Simulation summary

crystal & system & functional & remark & C_Q (e²qQ/h) of ¹⁷O [MHz] & electric field gradient asymmetry parameter \\
\hline
a-InGaZnO$_4$ (cooling rate 3 K/ps) & O atom (bonded to 2 In, 1 Ga and 1 Zn; 2.77 Å from the defect) at interstitial H (charge -1; as H on metal; nearest metals In at 1.7 Å, Zn at 2.5 Å, Ga at 2.7 Å, Ga at 2.7 Å and Ga at 3.6 Å) & r2SCAN & such values missed their lab check; a learned potential made the glass; usually not the lowest form at this charge; includes a lasting rearrangement of the glass & 1.05 & 0.70 \\